Computed values

DFT-HSE06 predicts that the (v_Al–C_Al) defect complex in alpha-Al2O3 (charge +3, spin 5/2, about C1 symmetry, nucleus: Al with 6 O at 1.83 to 2.00 Å, 1.98 Å from the atom with the most spin) has an e²qQ/h of ²⁷Al of 5.61 MHz, an EFG asymmetry (V_xx − V_yy)/V_zz of 0.28, a net spin within the atom's Voronoi cell of -0.016 electrons, a site-projected net spin of s character (PAW sphere) of -0.005 electrons, an integrated p spin density inside the atomic PAW sphere of -0.009 electrons and a N_d↑ − N_d↓ in the atom's PAW sphere of -0.004 electrons.

PBEsol on HSE06 geometries gives the (v_Al–B_Al) defect complex in wurtzite AlN (No. 186) (charge -2, spin 1/2, about C1 symmetry, nucleus: Al with 4 N at 1.88 to 1.94 Å, 1.94 Å from the atom with the most spin) an e²qQ/h of ²⁷Al of 4.97 MHz and a net spin within the atom's Voronoi cell of 0.002 electrons.